1. CoMnAs in P4/nmm, no. 129: PET-OMat-S (machine-learned potential) lowest optical-branch frequency at the BZ center (negative for an imaginary mode) 111.1 cm-1
2. ordered HgS0.5Se0.5 in R-3m, no. 166: PBE lowest optical-branch frequency at the BZ center (negative for an imaginary mode) -108.3 cm-1
3. cubic BiLi3: r²SCAN lowest optical-branch frequency at the BZ center (negative for an imaginary mode) 155.0 cm-1
4. Hg6Cd2S5Se3 in P3m1, no. 156: PET-OMat-S (machine-learned potential) lowest optical-branch frequency at the BZ center (negative for an imaginary mode) 14.16 cm-1
5. Ti2P4Te in P-6m2, no. 187: PET-MAD-S 1.6 (machine-learned potential) lowest optical-branch frequency at the BZ center (negative for an imaginary mode) -212.5 cm-1
6. PbGe3 in Cmcm, no. 63, at the lattice parameters of SnGe3: PBE lowest optical-branch frequency at the BZ center (negative for an imaginary mode) 26.04 cm-1
7. Al2AsSb in P3m1: PET-MAD-S 1.6 (machine-learned potential) lowest optical-branch frequency at the BZ center (negative for an imaginary mode) 63.49 cm-1
8. V3Zr2N5 in R-3m, no. 166: MACE-MPA-0 (machine-learned potential) lowest optical-branch frequency at the BZ center (negative for an imaginary mode) 89.79 cm-1
9. In2NAs in Pmn2_1, no. 31, biaxial ε∥ = +2.4%, (001) plane: MACE-MPA-0 (machine-learned potential) lowest optical-branch frequency at the BZ center (negative for an imaginary mode) 45.15 cm-1
10. AlB3N4 in R3m, no. 160, 1.5 GPa: PBE lowest optical-branch frequency at the BZ center (negative for an imaginary mode) 200.6 cm-1, average ε∞ 4.823
11. AlGaInAs3 in P3m1, no. 156, -0.75% uniaxial strain parallel to [11-20]: PBE lowest optical-branch frequency at the BZ center (negative for an imaginary mode) 43.56 cm-1
12. BN in P-6m2, no. 187: optB88-vdW lowest optical-branch frequency at the BZ center (negative for an imaginary mode) 51.06 cm-1
13. CuAu-I-type GaAs0.5Sb0.5, biaxial ε∥ = +2.4%, (001) plane: r²SCAN lowest optical-branch frequency at the BZ center (negative for an imaginary mode) 69.07 cm-1
14. ZrHfCN in P3m1, no. 156: optB88-vdW lowest optical-branch frequency at the BZ center (negative for an imaginary mode) 154.9 cm-1
15. HfSSe, isolated sheet: SevenNet-0 (machine-learned potential) lowest optical-branch frequency at the BZ center (negative for an imaginary mode) 103.9 cm-1
16. In2S3, isolated sheet: PET-OMat-S (machine-learned potential) lowest optical-branch frequency at the BZ center (negative for an imaginary mode) -99.38 cm-1
17. tausonite (TiSrO3), biaxial ε∥ = -3%, (111) plane: rigid-ion Morse (force field) lowest optical-branch frequency at the BZ center (negative for an imaginary mode) 163.4 cm-1
18. Nb2HfCN2 in P3m1, no. 156: PET-OMAD-S (machine-learned potential) lowest optical-branch frequency at the BZ center (negative for an imaginary mode) 112.3 cm-1
19. Au5FBr4 in I4/mmm, no. 139: SevenNet-0 (machine-learned potential) (remark: doubtful: it relaxed to a cell whose proportions differ from the given one's by over 8%) lowest optical-branch frequency at the BZ center (negative for an imaginary mode) -47.28 cm-1
20. B3 ZnO, uniaxial strain ∥ [111]: +3%, transverse dimensions constant: PBEsol lowest optical-branch frequency at the BZ center (negative for an imaginary mode) 362.2 cm-1
21. Ga2AlPAs2 in I-4m2: PBE lowest optical-branch frequency at the BZ center (negative for an imaginary mode) 80.50 cm-1
22. MgSrS2 in R-3m, no. 166: PBEsol lowest optical-branch frequency at the BZ center (negative for an imaginary mode) 137.5 cm-1
23. ordered Sn0.5Ge0.5O2 in Cmmm, no. 65, applied [010]–[001] shear of +2.25%: rigid-ion Morse (force field) lowest optical-branch frequency at the BZ center (negative for an imaginary mode) 163.0 cm-1
24. K3Cl2Br in P-3m1, no. 164, (0001)-plane biaxial strain: +2%, cell clamped out of plane: CHGNet 0.3.0 (machine-learned potential) lowest optical-branch frequency at the BZ center (negative for an imaginary mode) 44.99 cm-1